First-principles data

With r²SCAN, we obtain for Mo9Ge7 (No. 121) (no spin) a calculated density of 9.46 g/cm^3, a cohesive energy (E_coh) of 4.86 eV per atom and an electronic density of states at the Fermi level N(E_F) of 0.648 per eV per atom.

Calculations on GdBeC2 (P42/mbc) with r²SCAN yield a ΔH_f of -0.18 eV per atom.